First-principles data

DFT-PBE run on VMnFe4 (P-6m2, #187) (remark: doubtful) finished: mass density = 7.675 g/cm^3, mean NN distance = 2.414 Å, lattice constant a = 4.668 Å, length of lattice vector c = 7.551 Å, mean bond length between the V site and its 16 nearest neighbours = 2.756 Å
DFT-PBEsol run on CdGeN2 (R3m) finished: mass density = 6.550 g/cm^3, mean NN distance = 1.925 Å, lattice constant a = 3.296 Å, length of lattice vector c = 17.22 Å